Computed values

When subsurface interstitial B under the stepped Rh(211) surface (1.4 B atoms/nm², most stable site 2.15 to 4.3 Å deep) is calculated with rev-vdW-DF2, the smallest of the three boron vibration frequencies in the rigid-lattice approximation is 623 cm-1, the middle of the three vibrational frequencies of B (host atoms fixed) is 630 cm-1 and the highest of the three vibrational frequencies of B (host atoms fixed) is 634 cm-1.
When the B/W(110) penetration TS (1.8 B atoms/nm², between its most stable site up to 2.15 Å deep and that 2.15 to 4.3 Å deep) is calculated with rev-vdW-DF2, the lower frequency of the two B modes orthogonal to the reaction coordinate in a rigid host is 772 cm-1 and the higher frequency of the two B modes orthogonal to the reaction coordinate in a rigid host is 801 cm-1.